Calculated properties

Calculations on ilmenite MgTiO3 (01-12) (top layer O, then O and MgTi, from the bulk band edges) with HSE06 yield an electron affinity (EA) of 2.32 eV.

With HSE06, we obtain for the (10-17) surface of SrCaSeS [R3m] (ending in half a plane of Ca over Se, from the bulk band edges) an electron affinity (EA) of 1.85 eV.